Computed values

compound  symmetry  case  functional  remark  result
theta-aluminum(III) oxide  C2/m, No. 12  Ga_Al-V_O, defect charge +1, electron spin 1/2, Al site with 4 bonds to O averaging 1.77 Å plus O site with 3 bonds to Al averaging 1.83 Å, symmetry close to Cs  hybrid DFT (HSE06)  this charge is never the stable one  net spin magnetization summed over all Al sites 0.17 electrons; net spin magnetization summed over all Ga sites 0.48 electrons; net spin magnetization summed over all O sites 0.35 electrons
wurtzite aluminium nitride  -  Mg_Al-Mg_Al, q = +1, S = 3/2, approximately C1 symmetry  PBEsol on HSE06 geometries  not a gapped ground state in this method  net spin magnetization summed over all Al sites 0.05 electrons; net spin magnetization summed over all Mg sites 0.07 electrons; net spin magnetization summed over all N sites 2.88 electrons
4H-carborundum  P63mc, No. 186  Al_Si-Be_Si, 4H polytype, charge -1, spin 1, on the hexagonal site of Si and the hexagonal site of Si, about C1 symmetry  hybrid DFT (HSE06)  the ground state is unsure  net spin magnetization summed over all Al sites 0.03 electrons; net spin magnetization summed over all Be sites 0.12 electrons; net spin magnetization summed over all C sites 1.79 electrons; net spin magnetization summed over all Si sites 0.06 electrons
hafnium(IV) oxide (HfO2)  Pca21, No. 29  Al_Hf-Ta_Hf, q = -1, S = 1/2, approximately C1 symmetry  DD-PBE0 on HSE06 geometries  the electron may be partly the host's own  net spin magnetization summed over all Al sites 0.00 electrons; net spin magnetization summed over all Hf sites 0.06 electrons; net spin magnetization summed over all O sites 0.23 electrons; net spin magnetization summed over all Ta sites 0.70 electrons
baddeleyite (zirconium(IV) oxide)  -  Al_Zr-V_O, q = +2, S = 1/2, 3-fold coordinated O site with a mean Zr–O distance of 2.09 Å, approximate C1 symmetry  DD-PBE0 on HSE06 geometries  -  net spin magnetization summed over all Al sites -0.01 electrons; net spin magnetization summed over all O sites 1.02 electrons; net spin magnetization summed over all Zr sites -0.01 electrons
cubic yttrium sesquioxide  Ia-3, No. 206  Al_Y-O_i, q = +1, S = 1/2, 6-fold coordinated Y site with a mean O–Y distance of 2.28 Å, approximate C1 symmetry  DD-PBE0 on HSE06 geometries  this charge is never the stable one  net spin magnetization summed over all Al sites 0.00 electrons; net spin magnetization summed over all O sites 1.03 electrons; net spin magnetization summed over all Y sites -0.03 electrons
β-gallium sesquioxide  C2/m, No. 12  Al_Ga-Be_Ga, charge state 0, total spin 1/2, Ga sites with CN = 4 (avg. Ga–O 1.84 Å) and CN = 6 (avg. 2.00 Å), point group ≈ C1  r²SCAN on HSE06 geometries  -  net spin magnetization summed over all Al sites 0.00 electrons; net spin magnetization summed over all Be sites -0.01 electrons; net spin magnetization summed over all Ga sites -0.02 electrons; net spin magnetization summed over all O sites 1.03 electrons
zircon-type hafnium(IV) silicate  -  Al_Si-Ti_Hf, q = +2, S = 3/2, approximately C1 symmetry  PBEsol on HSE06 geometries  -  net spin magnetization summed over all Al sites 0.00 electrons; net spin magnetization summed over all Hf sites -0.04 electrons; net spin magnetization summed over all O sites 3.08 electrons; net spin magnetization summed over all Si sites -0.01 electrons; net spin magnetization summed over all Ti sites -0.03 electrons